DFT results

At the PET-OMat-S (machine-learned potential) level, CoTe₅ (P2/m) (under 3 GPa) (remark: without LO-TO splitting) shows a top zone-centre optical mode of 223 cm⁻¹.
At the HISS level, ordered MgTe₀.₂₅Se₀.₇₅ (Pm3̄m) (biaxial ε∥ = +2%, (111) plane) (remark: without LO-TO splitting) shows a top zone-centre optical mode of 255 cm⁻¹.